Computed values

GGA-PBEsol run on cubic InN (indium mononitride) [F-43m] finished: K_0 = 135 GPa [measured: InN (wurtzite, P63mc): bulk modulus 139 GPa (X-ray)]
GGA-PBE run on rhombohedral Sn4S5Se3 [R3m] finished: K_0 = 35 GPa
MACE-MPA-0 (machine-learned potential) run on TiPdSi2 [Pmn21] finished: K_0 = 141 GPa
MACE-MPA-0 (machine-learned potential) run on KRbCrF6 [F-43m] finished: K_0 = 18 GPa
PET-MAD-S 1.6 (machine-learned potential) run on trigonal TiTaNb4N6 [P3m1] finished: K_0 = 252 GPa
LDA run on NaLiTa2O6 [Cmmm] finished: K_0 = 164 GPa
GGA-PBE run on orthorhombic SnGeF4 [C222_1] finished: K_0 = 8 GPa
MACE-MPA-0+D3(BJ) (machine-learned potential) run on Al6In2Te2Se3S3 [P3m1] finished: K_0 = 29 GPa
SevenNet-0 (machine-learned potential) run on Ce2Ni5Cu5 [Amm2] finished: K_0 = 129 GPa
GGA-PBEsol run on tetragonal RuPd2NiGe2 [P-4m2] finished: K_0 = 187 GPa
PET-OMat-S (machine-learned potential) run on cubic Cu3Ru [Pm-3m] finished: K_0 = 156 GPa
PET-OMat-S (machine-learned potential) run on rhombohedral Ga5Al2As3Sb4 [R3m] finished: K_0 = 49 GPa
GGA-PBEsol run on triclinic In2AlGa3N6 [P1] finished: K_0 = 172 GPa
LDA run on cubic BaSrTiSnO6 [F-43m] finished: K_0 = 182 GPa
PET-OMat-S (machine-learned potential) run on monoclinic Mg3ZnSSeTe2 [Pm] finished: K_0 = 42 GPa
PET-OMat-S (machine-learned potential) run on triclinic Al5InGa2P6As2 [P1] finished: K_0 = 73 GPa
MACE-MPA-0 (machine-learned potential) run on triclinic Nb2RuWO8 [P-1] finished: K_0 = 232 GPa
PET-OMat-S (machine-learned potential) run on monoclinic Sc3B5AsP7 [Pm] finished: K_0 = 57 GPa
MACE-MPA-0 (machine-learned potential) run on Li2BaMgAs2O8 [P-3] finished: K_0 = 82 GPa
GGA-PBE run on orthorhombic Ta3W2C5 [Immm] finished: K_0 = 340 GPa
PET-MAD-S 1.6 (machine-learned potential) run on InAl3P2Sb2 [Pmm2] finished: K_0 = 60 GPa
GGA-PBE run on cubic NaCd2Ga [F-43m] finished: K_0 = 32 GPa
MACE-MPA-0 (machine-learned potential) run on monoclinic FePdAs2Se2 [P2_1] finished: K_0 = 104 GPa
PET-MAD-S 1.6 (machine-learned potential) run on In3Ga3Al2Sb8 [Cm] finished: K_0 = 46 GPa